amorphous In-Ga mixed oxide with a molar In-to-Ga ratio of 1:5, Ga atom (neighbours O at 1.83, 1.85 and 1.87 Å; H at 1.52 Å; nearest metal Ga at 2.83 Å; 1.52 Å from the defect) at an O vacancy holding two H (charge 0; as two H on metals; the missing O was bonded to 3 Ga; nearest metals Ga at 1.9 Å, Ga at 1.9 Å, Ga at 2.1 Å, Ga at 3.1 Å and Ga at 3.6 Å)
functional: HSE06 ΔSCF on r²SCAN geometries
remark: not checked against measurements; a learned potential made the glass
Ga 2p BE shift vs. mean Ga BE of the defect-free film: -0.51 eV

amorphous In-Ga mixed oxide with a molar In-to-Ga ratio of 1:1, Ga atom (with a share of the trapped electrons; neighbours O at 1.89, 1.91 and 1.93 Å; nearest metal Ga at 2.58 Å; 1.56 Å from the defect) at an O vacancy holding one H (charge -1; as H on metal; the missing O was bonded to 1 In and 2 Ga; nearest metals Ga at 1.6 Å, Ga at 1.6 Å, In at 2.3 Å, In at 3.4 Å and Ga at 3.6 Å)
functional: LAK ΔSCF on r²SCAN geometries
remark: not checked against measurements; a learned potential made the glass; metals trap two of the electrons, and in HSE06 such forms are almost never as stable as charge +1; without the cell's charged background, about 0.2 eV higher per unit of positive charge
Ga 2p BE shift vs. mean Ga BE of the defect-free film: -0.28 eV